With SevenNet-l3i5 (machine-learned potential), we obtain for Sr3Fe2O5 (Immm) (at 6 GPa) a V/N of 14 Å³/atom.